| Crystal | Space group | System | Functional | Remark | Lattice thermal conductivity at 300 K for a defect concentration of 1 × 10²¹ cm⁻³ [W m⁻¹ K⁻¹] |
|---|---|---|---|---|---|
| 4H-carborundum | P6₃mc | substitutional Ta impurity at the C site (TaC), 4H, C(k) site, q = +2, 1 unpaired electron, off-center Ta, phonon-carrier scattering neglected, directionally averaged | PBEsol (partly with r2SCAN force constants) + T-matrix and Boltzmann transport | the same calculation in r2SCAN missed its lab check on dopants that give free carriers; the defect's scattering is probably a little low; leaves out scattering by the defect's spin or reorientation; rough, as it's largely extrapolated to long waves; from a small supercell, whose images affect the defect strongly | 24.8 |